We ran r²SCAN with the gap of HSE06, with independent particles on Au2S (Pn-3m) and found that its highest principal refractive index at 1550 nm is 2.64. We ran r²SCAN on Li4SrAl (Cmcm) and found that its magnetic moment is 0.0 μB per atom.